Compound	Symmetry	Case	Functional	Remark	Result
LiCoSO4F	P-1	neutral Va_F, 32-atom supercell, referenced to the pure elements	r2SCAN+rVV10	doubtful: it includes the strain energy of another functional's geometry	defect formation energy 5.8 eV
YSnSbO6	P-31m	-	SevenNet-0 (machine-learned potential)	-	volume 14 Å³ per atom